formula & system & functional & remark & result \\
\hline
bare TiN (100) substrate & Cl atom (bonded to Ti of the surface) of reacted SiHCl3 (split into Cl2HSi (on Ti) and Cl (on Ti)), coverage 0.86 per nm² & r²SCAN+rVV10 & other products may be lower & bond length Cl-Ti (to the surface) 2.35 Å; height above the adsorbate-free surface's top heavy atom 2.4 Å \\
B3 (zinc blende) Al0.75Sc0.25N containing 6.25 at.% substitutional Be (cation-site basis) and 2.08% compensating V_N (N-site basis) & stress-free, one quasi-random Al33Sc12Be3N47 cell & r²SCAN+rVV10 & not checked against measurements & lattice constant a 4.465 Å \\